formula	space group	theory	remark	E_form [eV/atom]
monoclinic Rb2PdSeS	C2/m	SCAN+rVV10	-	-1.1
rhombohedral CsRbK2BeAs2	R3m	TM	-	-0.4
monoclinic NaLi3Sr2S4	Cm	r²SCAN+rVV10	doubtful: it includes the strain energy of another functional's geometry	-1.9
tetragonal RhCu2Zn4	I4/mmm	LDA	doubtful: it includes the strain energy of another functional's geometry	-0.2